Calculated properties

Compound  System  Theory  Remark  Result
Si(100)-(2×1), with one F on each dimer atom  etch step (*Si)2(*SiF)SiF + HF(g) → (*Si)2SiF2 + *SiHF (HF breaking the Si-Si dimer bond; doped with As; As in place of a subsurface Si, two bonds from the site), 1.18 nm² cell  transition-state theory on rev-vdW-DF2//r2SCAN+rVV10  r2SCAN+rVV10 missed its lab check on barriers; a state is metallic, and so sensitive to the k-mesh; for very heavy doping, and the dopant's effect is uncertain by about 0.1 eV  log10 of the rate of crossing the barrier in s⁻¹ (from the gas at 1 Torr, per free site, 25 °C) -15.4; log10 of the rate of crossing the barrier in s⁻¹ (from the gas at 1 Torr, per free site, 250 °C) -7.4; log10 of the rate of crossing the barrier in s⁻¹ (from the gas at 1 Torr, per free site, 600 °C) -3.1; log10 of the rate constant of crossing the barrier in s⁻¹ (from the adsorbed state, 25 °C) -11.4; log10 of the rate constant of crossing the barrier in s⁻¹ (from the adsorbed state, 250 °C) -1.2; log10 of the rate constant of crossing the barrier in s⁻¹ (from the adsorbed state, 600 °C) 4.3
α-cristobalite SiO$_2$(101) slab with 4.9 single Si–OH groups per square nanometer of surface  reaction O-H* + TiI4 → O-TiI3* + HI (first ligand exchange), 1.63 nm² cell  transition-state theory on r2SCAN+rVV10  this method missed its lab check on barriers  log10 of the rate of crossing the barrier in s⁻¹ (from the gas at 1 Torr, per free site, 100 °C) -0.2; log10 of the rate of crossing the barrier in s⁻¹ (from the gas at 1 Torr, per free site, 200 °C) -0.4; log10 of the rate of crossing the barrier in s⁻¹ (from the gas at 1 Torr, per free site, 300 °C) -0.5; log10 of the rate of crossing the barrier in s⁻¹ (from the gas at 1 Torr, per free site, 400 °C) -0.6; log10 of the rate constant of crossing the barrier in s⁻¹ (from the adsorbed state, 100 °C) 4.1; log10 of the rate constant of crossing the barrier in s⁻¹ (from the adsorbed state, 200 °C) 5.8